First-principles data

| crystal | system | method | remark | result |
|---|---|---|---|---|
| Y at the Σ5 (310)[001] symmetric tilt grain boundary in fcc Cu | one solute atom per 0.81 nm² | r2SCAN | not checked against measurements | FS segregation energy with the solute staying at the site exposed by cleavage, substitutional site in bulk Cu as zero (negative = bound) -1.99 eV |
| interfacial Hf in the Cu(111)/Ti-TiN(111) coincidence interface (Ti-terminated TiN) | interfacial solute density of one atom per 0.66 nm², 4:3 surface cells in coincidence at 30°, TiN side strained by -2.4% and -2.4% | r2SCAN | not checked against measurements; an idealized interface, with no sites tried inside the TiN; the conductor would break within itself first | E$_{seg}$^FS, solute from a bulk substitutional site in Cu to the Cu fracture surface (negative = binding) -0.10 eV |